Computed values

1. zincite (zinc monoxide), V_{Zn}–Sn_{Zn} pair, charge +1, spin 1/2, about C1 symmetry, nucleus: Zn with 4 O at 1.97 to 1.98 Å, 3.55 Å from the atom with the most spin: DD-PBE0 on HSE06 geometries quadrupole coupling eQVzz/h of ⁶⁷Zn -1.80 MHz, net spin on the atom (in its Voronoi cell) -0.001 electrons